DFT results

Calculations on ordered In₀.₅Ga₀.₅Te (No. 140) with MACE-MPA-0 (machine-learned potential) yield an E_form of -0.34 eV/atom.
Calculations on HfZrN2 (P4/mmm) with PET-OMat-S (machine-learned potential) yield a bulk modulus B of 247 GPa.